Simulation summary

An In atom (bonded to 5 O; 3.80 Å from the defect) at an O vacancy holding one H (charge +1; as H on metal; the missing O was bonded to 1 In, 2 Ga and 1 Zn; nearest metals Ga at 1.9 Å, Ga at 2.2 Å, In at 2.3 Å, Zn at 2.5 Å and Ga at 3.0 Å) in reduced-density amorphous InGaZnO<sub>4</sub> (ρ = 4.75 g cm⁻³) was studied in HSE06 on r2SCAN geometries (remark: such values missed their lab check, which had only other elements; a learned potential made the glass), where its ¹¹⁵In NMR quadrupolar coupling parameter C_Q equals -232 MHz. a shorted capacitor of tetragonal (P4mm) BaTiO3 (001) between Pt(001) electrodes (17 cation planes thick, ending in TiO2, at -1% biaxial strain, fcc Pt strained to fit the film, abrupt single-domain model) was studied in r2SCAN+rVV10 (remark: not checked against measurements; carriers spilled into the film in r2SCAN+rVV10, so barriers and fields reflect a pinned band edge, not the interface), where its out-of-plane zero-field polarization of the structure at the film center equals 33.0 μC/cm2. the process SiH<sub>2</sub>FI(g) + e⁻ → SiH<sub>2</sub>I(g) + F⁺(g) + 2e⁻ was studied in ωB97M-V//ωB97X-D3(BJ) (remark: not checked against measurements), where its thermochemical reaction threshold ΔE(0 K) equals 23.86 eV. Within B2GP-PLYP-D3(BJ)//ωB97X-D3(BJ), the process TaBr<sub>5</sub>(g) + e⁻ → TaBr<sub>4</sub>(g) + Br⁺(g) + 2e⁻ (remark: not checked against measurements) is found to have a thermochemical reaction threshold ΔE(0 K) of 14.71 eV. the loss of one H atom from adsorbed N<sub>2</sub>H<sub>4</sub> to the Rh(111) surface, leaving NH<sub>2</sub>NH* and H*, at a NH precoverage of 4.0 per nm² (cell cross-section 1.01 nm^2) was studied in rev-vdW-DF2 (remark: this method missed its lab check on clean surfaces' barriers), where its activation energy from the adsorbed reactant equals 0.81 eV, its activation barrier for the back reaction starting from separately adsorbed products equals 1.00 eV and its transition-state destabilisation relative to the clean surface, both energies referenced to the gas (positive = less stable) equals 0.33 eV. Within DD-PBE0 on HSE06 geometries, substitutional C on the O site (C<sub>O</sub>) in HfZrO<sub>4</sub> (hafnium zirconate) in Pc (polar orthorhombic phase, Hf and Zr in alternate (001) planes, charge -1, spin 1/2, on the O site with 2 Hf and 2 Zr at a mean 2.19 Å, about C1 symmetry, nucleus: O with 2 Zr at 2.02 to 2.16 Å and 1 Hf at 2.15 Å, 2.84 Å from the atom with the most spin) (remark: this charge is never the stable one) is found to have a ¹⁷O Fermi contact term of -6.28 MHz, an axial component of the ¹⁷O hyperfine tensor, (A∥ − A<sub>iso</sub>)/2 of -2.64 MHz, a ¹⁷O quadrupole coupling constant of 1.49 MHz and a Voronoi atomic spin population ρ of 0.015 electrons. Substitutional P on the Sb site (P<sub>Sb</sub>) in antimonselite (diantimony triselenide) (Wyckoff position 4c, coordinated by 6 Se at an average distance of 2.95 Å) was studied in DD-RSH-CAM (remark: a charge may not be stable), where its transition level (2+/0) above E<sub>v</sub> equals 0.26 eV, its transition level (2+/0) below E<sub>c</sub> equals 1.14 eV, its transition level (0/2-) above E<sub>v</sub> equals 1.27 eV and its transition level (0/2-) below E<sub>c</sub> equals 0.13 eV. SiCl<sub>3</sub>OCH(CH<sub>3</sub>)<sub>2</sub>(ads) → CH<sub>3</sub>CH(CH<sub>3</sub>)O(ads) + SiCl<sub>3</sub>(ads) on C49-TiSi<sub>2</sub>(021) (Si termination, a < c < b) was studied in r2SCAN+rVV10//rev-vdW-DF2 (remark: the same calculation in rev-vdW-DF2 missed its lab check; a lower path, on which other bonds change too, may exist), where its activation energy from the adsorbed reactant equals 1.50 eV and its transition-state energy relative to the gas-phase reactant equals 0.95 eV. The reaction O-AlMe(OiPr)* + O3 → O-Al(OiPr)(OOOMe)* (oxidant's insertion; following O-H* + AlMe2(OiPr) → O-AlMe(OiPr)* + CH4; the grafted Al is bonded to one O and one OH of the surface) on α-cristobalite SiO2(101) with 4.9 single silanols per nm² (1.63 nm² cell) was studied in r2SCAN+rVV10, where its ZPE correction to the activation barrier, relative to the adsorbed state equals 0.00 eV, its zero-point vibrational energy (ZPVE) correction to the TS energy, relative to the separated reactants equals 0.02 eV, its ZPE contribution to the adsorption energy of the precursor state before reaction equals 0.03 eV and its ΔE<sub>ZPE</sub> of the product state, referenced to the separated reactants equals 0.18 eV. atomic Br adlayer on Si-terminated Mo<sub>5</sub>Si<sub>3</sub>(110) (cell cross-section 1.01 nm^2) was studied in rev-vdW-DF2 (remark: not checked against measurements; the surface itself rearranges; at best metastable in rev-vdW-DF2), where its mean energy of formation per adsorbate from Br<sub>2</sub>(g) at 10.9 per nm² equals -1.06 eV. Within HSE06+D3(BJ) + transition-state theory with a kT/h prefactor, an S vacancy near the a-HfO<sub>2</sub>/monolayer-WS<sub>2</sub> interface (1.5 Å into the monolayer WS2 from interface 1, total charge +1, reaction: H in the S vacancy → the vacancy + H on a nearby anion) (remark: one path at one site in one model; not checked against measurements) is found to have an order of magnitude, log10(k/s⁻¹), of the forward rate with zero-point vibrational energy correction at 125 °C of -8.8, an order of magnitude, log10(k/s⁻¹), of the forward rate with zero-point vibrational energy correction at 400 °C of 0.3, a log10 k_−1 (k_−1 in s⁻¹, reverse step, ZPE-corrected) at 125 °C of -22.6 and a log10 k_−1 (k_−1 in s⁻¹, reverse step, ZPE-corrected) at 400 °C of -7.8. a two-atom system of uncharged Sc and Rb in free space (head-on impact, CM-frame energies, lowest electronic state obtained) was studied in scalar-relativistic LDA (remark: not checked against measurements), where its internuclear separation at closest approach for E = 1000 eV equals 0.554 Å and its internuclear separation at closest approach for E = 3000 eV equals 0.3825 Å. HfO<sub>2</sub>:Ce (Pca2₁, Ce on 6.25% of cation sites) (lattice-matched to the polar phase's (111) plane under 0% biaxial strain, own minimum-energy orientation, cation disorder from a single Hf<sub>30</sub>Ce<sub>2</sub>O<sub>64</sub> SQS) was studied in r2SCAN+rVV10 (remark: not checked against measurements), where its energy relative to the polar orthorhombic Pca2_1 film equals 0.0 meV per formula unit. Within r2SCAN, polar orthorhombic (Pca21) ZrO2 with Al on 3.12% of the cation sites, Y on 3.12% of the cation sites and compensating vacancies on 1.56% of the O sites (stress-free, one quasi-random Zr30AlYO63 cell) is found to have a mean static dielectric constant at fixed strain of 26.1, a κ along the long axis a (static, fixed strain) of 21.0, a clamped static relative permittivity along b of 27.8 and an ε<sub>cc</sub>(0) at fixed strain, c being the polar axis of 29.6. Within r2SCAN, an In atom (with a share of the trapped electrons; neighbours O at 2.08, 2.12, 2.19, 2.20 and 2.34 Å; nearest metal Ga at 3.07 Å; 2.19 Å from the defect) at an O vacancy holding one H (charge -1; as H on metal; the missing O was bonded to 3 In; nearest metals In at 1.5 Å, In at 2.2 Å, Ga at 2.5 Å, In at 2.7 Å and In at 3.5 Å) in a-InGaZnO (In:Ga:Zn = 3:1:2) (remark: such values missed their lab check, which had only other elements; a learned potential made the glass; it may ionize in a larger cell; metals trap two of the electrons, and in HSE06 such forms are almost never as stable as charge +1; includes a lasting rearrangement of the glass) is found to have a ¹¹⁵In NMR quadrupolar coupling parameter C_Q of -282 MHz and a quadrupolar asymmetry parameter η<sub>Q</sub> of 0.42. Within PBEsol, cation-codoped polar orthorhombic ZrO<sub>2</sub> containing Sr (3.12% of cation sites) and Ta (6.25% of cation sites) (fully relaxed Zr<sub>29</sub>Ta<sub>2</sub>SrO<sub>64</sub> supercell, one special quasi-random structure) (remark: not checked against measurements) is found to have a one third of the trace of the optical dielectric tensor of 5.53. Within B2GP-PLYP-D3(BJ)//ωB97X-D3(BJ), the gas-phase dissociative ionization e⁻ + GeF4(OMe2) → GeF3(OMe2) + F⁺ + 2 e⁻ (remark: not checked against measurements) is found to have a thermochemical reaction threshold ΔE(0 K) of 22.63 eV. Re vacancy in Al6Re in Cmcm was studied in PBEsol (remark: the same calculation in r2SCAN missed its lab check on diffusion in compounds), where its defect formation energy (effective), E<sub>f</sub>^eff, for the on-stoichiometry crystal at 300 °C equals 1.22 eV. Within PBEsol ΔSCF on r2SCAN+rVV10 geometries, a Cl atom (in Cl2HHfO; bonded to Hf, and to Zr of the surface) of the adsorbed product of the step O-HfCl3* + H2O → O-HfCl2(OH)* + HCl (earlier: HfCl4 binds at O-H and loses Cl as HCl) on hydroxylated (-111) face of monoclinic-phase ZrO<sub>2</sub> bearing 4.5 bridging OH groups per square nanometer (surface concentration Γ = 0.75 nm⁻²) (remark: not checked against measurements; the product may have lower forms) is found to have a ΔBE(Cl 2p3/2) vs. Cl bonded to Hf in HfCl<sub>4</sub>(g) of -2.57 eV. the Rh(111)/Pca2_1-HfO<sub>2</sub>(111)/Rh(111) junction in short circuit (6 cation planes thick, fcc Rh strained to fit the film, abrupt single-domain model, polarization counted from cubic fluorite, planes counted from the interface that the polarization points away from) was studied in r2SCAN+rVV10 (remark: not checked against measurements), where its mean QTAIM charge of the cations in cation plane 1 equals 2.59 e, its mean QTAIM charge of the cations in cation plane 2 equals 2.66 e, its mean QTAIM charge of the cations in cation plane 3 equals 2.66 e, its mean QTAIM charge of the cations in cation plane 4 equals 2.66 e, its mean QTAIM charge of the cations in cation plane 5 equals 2.66 e and its mean QTAIM charge of the cations in cation plane 6 equals 2.54 e. Within PBEsol on HSE06 geometries, a Si vacancy (V<sub>Si</sub>) in zircon (ZrSiO<sub>4</sub>) (charge -1, spin 1/2, about C1 symmetry, nucleus: Zr with 8 O at 1.95 to 2.37 Å, 4.3 Å from the atom with the most spin) (remark: the state is in doubt; the isotropic part lacks core polarization) is found to have a ⁹¹Zr dipolar hyperfine term T (A∥ = a<sub>iso</sub> + 2T) of -0.88 MHz. Within B2GP-PLYP-D3(BJ)//ωB97X-D3(BJ), the gas-phase ion-pair formation e⁻ + CH2OH → CH2⁺ + OH⁻ + e⁻ (parent molecule: hydroxymethyl radical) (remark: not checked against measurements) is found to have a thermochemical reaction threshold ΔE(0 K) of 12.99 eV. Within r2SCAN with semicore states, an In atom (bonded to 6 O at 2.11 to 2.34 Å) in amorphous In-Ga-Zn oxide (In:Ga:Zn = 4:2:3) (defect-free, quenched sample 4) (remark: such values missed their lab check, which had only other elements; a learned potential made the glass) is found to have a ¹¹⁵In NMR quadrupolar coupling parameter C_Q of 109 MHz. Within B3LYP-D4/C-PCM, the aqueous cleavage of the Si-N bond of Si(NH2)2(OH)-NHSiH3 (a cluster model of silicon nitride) by HO2⁻ (keeping its O-O bond) (with 3 extra explicit water molecules and 1 M etchant, via an associative route) (remark: this method missed its lab check; ωB97M-V's Si-N barriers are far below those from measured etch rates) is found to have a Gibbs free energy increase at 25 °C between the two points that define the ωB97M-V barrier of 43.9 kJ mol⁻¹. Within r2SCAN+rVV10, antipolar orthorhombic (Pbca) ZrO<sub>2</sub> doped with 6.25 cat.% Ge (lattice-matched to the polar phase's (001) plane under -2% biaxial strain, own minimum-energy orientation, cation disorder from a single Zr<sub>30</sub>Ge<sub>2</sub>O<sub>64</sub> SQS) (remark: not checked against measurements) is found to have a shortest axis of the pseudocubic unit cell of 4.941 Å, an intermediate pseudocubic lattice constant of 5.113 Å and a largest of the three pseudocubic cell lengths of 5.190 Å. Within B2GP-PLYP-D3(BJ)//ωB97X-D3(BJ), the gas-phase dissociative electron attachment e⁻ + GeHEt3 → GeHEt2⁻ + C2H5 (remark: not checked against measurements) is found to have a thermochemical reaction threshold ΔE(0 K) of 1.94 eV. Within r2SCAN+rVV10, an I atom (bonded to Si; accepting an H bond from O) of intact adsorbed SiH2I2 on amorphous Al<sub>2</sub>O<sub>3</sub> surface with OH at an areal density of 7.2 nm⁻² (surface concentration Γ = 0.90 nm⁻²) (remark: one small patch, and a learned potential made the glass; the surface is metastable, as it has a lower form; partly dissociated, with a bond stretched by over 18%; a bond of the surface opens) is found to have a r(I-Si) of 2.45 Å, a d(H···A) of the H-bond accepted from O of 2.85 Å and a height above the topmost non-hydrogen atom of the adsorbate-free surface of 1.8 Å. Ir(cyclo[C(CH2)CHCHCHCH])(cod) adsorbed on Ir(111) (cod: 1,5-cyclooctadiene) was studied in RPBE//rev-vdW-DF2 (remark: the same calculation in rev-vdW-DF2 missed its lab check), where its formation energy with Ir(s), CH<sub>4</sub>(g) and H<sub>2</sub>(g) as reference states equals 16.20 eV. V_O near the a-HfO<sub>2</sub>/a-InGaZnO<sub>4</sub> interface (1.0 Å into the amorphous InGaZnO4 from interface 1, total charge +1, reaction: H in the O vacancy → the vacancy + H on a nearby anion) was studied in HISS + transition-state theory with a kT/h prefactor (remark: one path at one site in one model; may include a change elsewhere in the stack; not checked against measurements), where its order of magnitude, log10(k/s⁻¹), of the forward rate with zero-point vibrational energy correction at 125 °C equals 3.9 and its order of magnitude, log10(k/s⁻¹), of the forward rate with zero-point vibrational energy correction at 400 °C equals 7.8. an As-vacancy defect near the Al<sub>2</sub>O<sub>3</sub>–In<sub>0.5</sub>Ga<sub>0.5</sub>As(001) (cation-terminated) interface (1.9 Å deep in In<sub>0.5</sub>Ga<sub>0.5</sub>As from its bottom cation-terminated (001) interface with Al<sub>2</sub>O<sub>3</sub> (interface 2), site with 2 Ga and 2 In nearest neighbors) was studied in r2SCAN (remark: one site in one model; a metastable level in HSE06; the defect moves or rebonds away from this site; the same calculation in HSE06 missed its lab check), where its Fermi level position above the In<sub>0.5</sub>Ga<sub>0.5</sub>As VBM where the stable charge state changes between +3 and +2 equals 0.16 eV. Within ωB97X-D3(BJ), gaseous RuCpCl(CO)2 is found to have a dipole moment of 5.83 D. Within PBEsol, the band of the wag of NH2 bonded to Si (mixed with the Si-N stretch of NH2 bonded to Si; the lower in wavenumber of 2 such; one mode per cell) at the reacting site after the step N-H* + MoO2Cl2 → N-MoO2Cl* + HCl on Si(100)-(2×1) with coadsorbed NH<sub>2</sub> and H (one pair per dimer, all NH<sub>2</sub> along one edge of the dimer row) (supercell cross-section 1.2 nm²) (remark: not checked against measurements; the product may have lower forms; rough, from few k-points) is found to have an integrated IR absorption intensity per cell, summed over both in-plane polarisations of 66 km/mol.